Calculated properties

Task: estimate the DFT (r2SCAN) result for ZnAlAsO (Pca21, no. 29) (remark: without LO-TO splitting).
Answer: highest Γ-point phonon frequency 641 cm-1